According to r²SCAN, the (111) face of cubic Ca2InPb in Fm-3m has a WF of 3.46 eV. At the r²SCAN level, the (100) face of orthorhombic MoIr2 in Pmmn shows a WF of 5.14 eV. At the r²SCAN+rVV10 level, the (011) face of orthorhombic MgSb2 in Immm shows a WF of 4.61 eV. At the r²SCAN+rVV10 level, the (312) surface of Zr5Pb2Te in Cmcm shows a WF of 3.72 eV. At the r²SCAN level, the (30-1) face of monoclinic ReRuOs in P21/m shows a WF of 4.80 eV. At the r²SCAN level, the (11-1) face of monoclinic Sr7LaPt2 in C2/m shows a WF of 2.51 eV. At the r²SCAN level, the (201) face of cubic Hf6InSb in Pm-3 shows a WF of 4.00 eV. At the PBEsol level, the (201) face of monoclinic U2Mo2C3 in C2/m shows a WF of 3.81 eV.